Computed values

Q: What does r2SCAN with HSE06 band edges give for a vacancy on the silicon sublattice in La$_{3}$AgSiSe$_{7}$ (space group P6$_{3}$)?
A: The unpaired-spin count for q = +2 is 0.00, the unpaired-spin count for q = +1 is 1, the unpaired-spin count for q = 0 is 0.00, the unpaired-spin count for q = -2 is 0.00 and the unpaired-spin count for q = -4 is 0.00.

Task: estimate the r2SCAN with HSE06 band edges result for a vacancy on the antimony sublattice in Sr$_{3}$Ga$_{3}$SbSi$_{2}$O$_{14}$ (space group P321).
Answer: unpaired-spin count for q = -5 0.00

Q: What does r2SCAN with HSE06 band edges give for a vacancy on the oxygen sublattice in Ca$_{2}$MgO$_{3}$ (space group P$\bar{3}$m1) (site 2d at 1/3 2/3 0.85) (remark: further charges may be stable)?
A: The unpaired-spin count for q = +2 is 0.00, the unpaired-spin count for q = +1 is 1 and the unpaired-spin count for q = 0 is 0.00.

Q: What does r2SCAN with HSE06 band edges give for a vacancy on the selenium sublattice in SrCuScSe$_{2}$S (space group Cmcm) (remark: further charges may be stable)?
A: The unpaired-spin count for q = +2 is 0.00, the unpaired-spin count for q = +1 is 1 and the unpaired-spin count for q = 0 is 0.00.

Task: estimate the r2SCAN+rVV10 with HSE06 band edges result for a native selenium interstitial in BaB$_{2}$Se$_{4}$ (space group Cc).
Answer: unpaired-spin count for q = +2 0.00, unpaired-spin count for q = 0 0.00, unpaired-spin count for q = -1 1 and unpaired-spin count for q = -2 0.00

Task: estimate the r2SCAN with HSE06 band edges result for antisite zirconium on the tellurium sublattice in CaZr$_{2}$TeO$_{8}$ (space group Cmmm) (remark: further charges may be stable).
Answer: unpaired-spin count for q = -1 1 and unpaired-spin count for q = -2 0.00

Task: estimate the r2SCAN with HSE06 band edges result for C on O's site in Hf2ON2 (space group P1) (site 1a at 0.24 0.78 0.74) (remark: further charges may be stable).
Answer: unpaired-spin count for q = 0 0.00, unpaired-spin count for q = -1 1 and unpaired-spin count for q = -2 0.00

Q: What does r2SCAN+rVV10 with HSE06 band edges give for antisite tin on the cadmium sublattice in CdSnSbP (space group Cc) (remark: further charges may be stable)?
A: The unpaired-spin count for q = +2 is 0.00 and the unpaired-spin count for q = +1 is 1.